Simulation summary

Be2Cd2HgSe5 in R3m, No. 160 by PET-OMat-S+D3(BJ) (machine-learned potential) => C44 14.64 GPa, ν_VRH 0.350, longitudinal wave speed cL in a polycrystal 3.686 km/s, polycrystalline transverse sound velocity 1.772 km/s, θD^el 206.4 K
Ca3BBiO3 in P6_3/mmc, No. 194 by SCAN+rVV10 => ΔEf -2.59 eV atom⁻¹
wurtzite BeS by PBEsol on HSE06 bands with spin–orbit coupling (remark: doubtful) => isotropically averaged electron mobility μe at 300 K 539.4 cm²/Vs, in-plane (basal) electron mobility at 300 K 443.6 cm²/Vs, electron mobility at 300 K averaged over directions in the strained plane 587.2 cm²/Vs, electron mobility μ⊥ (perpendicular to the strained plane, T = 300 K) 443.6 cm²/Vs
YbMn2Sb2 in P-3m1, No. 164 by r²SCAN (remark: not the ground state) => total magnetic moment per atom 1.91 μ_B/atom
SiO2 in P2_1/c, No. 14 by r²SCAN => lowest zone-center optical phonon frequency (negative if imaginary) 27.29 1/cm, average high-frequency dielectric constant 2.208, zero-frequency electronic refractive index (directional average) 1.486; vs measured: SiO2 (amorphous): electronic permittivity 2.13, refractive index 1.45 (infrared)
In6P2AsSb3 in P3m1 by PET-OMat-S (machine-learned potential) => lowest zone-center optical phonon frequency (negative if imaginary) 22.96 1/cm, lattice thermal conductivity (κxx + κyy + κzz)/3 at 300 K 5.344 W/(m K), lattice thermal conductivity κ⊥ (normal to c) at 300 K 5.707 W/(m K), κph ∥ c at 300 K 4.618 W/(m K), Tr(κL)/3 at 300 K with zero isotopic mass variance 5.357 W/(m K)
HfNb in P2_1/m, No. 11 by GGA-PBEsol => ν_VRH 0.369, longitudinal wave speed cL in a polycrystal 4.029 km/s, polycrystalline transverse sound velocity 1.835 km/s, θD^el 229.2 K
Rh2NiSb in I4/mmm, No. 139 by SevenNet-l3i5 (machine-learned potential) => lowest zone-center optical phonon frequency (negative if imaginary) 109.4 1/cm
ordered Mg0.8Zn0.2S0.6Se0.4 in R3m, No. 160 by r²SCAN => lowest zone-center optical phonon frequency (negative if imaginary) 37.60 1/cm, average high-frequency dielectric constant 4.318, zero-frequency electronic refractive index (directional average) 2.078, optical anisotropy Δn (ne − no) -0.042
PbSiO4 in P222_1, No. 17 by AM05 => theoretical Eg 1.54 eV
CrVO4-type InPO4 by HSE => theoretical Eg 4.48 eV; vs measured: band gap 4.5 eV (orthorhombic)
Ni3SbSn2 in P6/mmm, No. 191 by r²SCAN => mean atomic volume 17.1 Å3/atom
GaAlIn3BAs6 in Cm, No. 8 by r²SCAN => largest normal-mode wavenumber at the simulation cell's Brillouin-zone center 582.0 1/cm, mixing energy relative to GaAl4BAs6 and GaIn4BAs6 in the Cm structure -13.57 meV atom⁻¹
TaMn3Ge2C2 in P3m1 by BEEF-vdW => mean atomic volume 12.1 Å3/atom
AgGaSe2 in Pmn2_1, No. 31 by r²SCAN => theoretical density 5.517 g/cm^3, mean nearest-neighbour (NN) spacing 2.422 Å, cell length a 4.090 Å, unit-cell parameter b 8.391 Å, lattice parameter c 5.886 Å, smallest separation between any silver atom and another atom 2.607 Å; vs measured: AgGaSe2 (chalcopyrite, I-42d): density 5.84 g/cm³ (X-ray)
Ge2C3 in C2/m, No. 12 by r²SCAN => mean atomic volume 10.9 Å3/atom
CaLa2GeN in P4/mmm, No. 123 by HISS => theoretical Eg 0.00 eV
GaAl3P2Sb2 in Cm by GGA-PBEsol => ΔEf -0.28 eV atom⁻¹
Al4PAs2Sb in P-42m by GFN1-xTB (tight binding) => C44 35.77 GPa, ν_VRH 0.339, empirically estimated Vickers hardness 3.830 GPa, longitudinal wave speed cL in a polycrystal 5.226 km/s, polycrystalline transverse sound velocity 2.581 km/s, θD^el 306.1 K
anti-Ruddlesden–Popper Ca4As2O in I4/mmm, on the lattice of Ca4P2O by PBEsol+D3(BJ) => theoretical minimum vertical band gap 1.330 eV
Ag2CuAl in P4mm, No. 99 by PET-MAD-S 1.6 (machine-learned potential) (remark: doubtful: it relaxed to a cell whose proportions differ from the given one's by over 8%) => lowest zone-center optical phonon frequency (negative if imaginary) 95.00 1/cm
CsNa2Bi in Fm-3m, No. 225 by GGA-PBEsol (remark: without LO-TO splitting) => highest Γ-point phonon frequency 117 1/cm
BeZn3S2Te2 in Amm2, No. 38 by HSE => theoretical Eg 2.01 eV
CaY2Ag2Au in I4mm by GGA-PBEsol (remark: without LO-TO splitting) => highest Γ-point phonon frequency 196 1/cm